First-principles data

harmonic transition-state theory on rev-vdW-DF2 gives surface decomposition of CH3CHCH* to CH3CCH* + H* on the Al termination of RuAl(100) (remark: this method missed its lab check on barriers; the program warned about an electronic state) a base-10 logarithm of the per-site reverse rate constant in s⁻¹ at 300 °C and unit coverages of 6.3. harmonic transition-state theory on optB88-vdW//rev-vdW-DF2 gives the reaction Co(CH3CH(CH2)CH3)Cl* → Co(CH3C(CH2)CH3)Cl* + H* on Al/Co-terminated CoAl(110) (remark: the same calculation in rev-vdW-DF2 missed its lab check on barriers; the barrier may be too low, as DFT didn't follow the whole path; the saddle is mainly another motion than the bond's breaking) a base-10 logarithm of the per-site reverse rate constant in s⁻¹ at 300 °C and unit coverages of 3.2.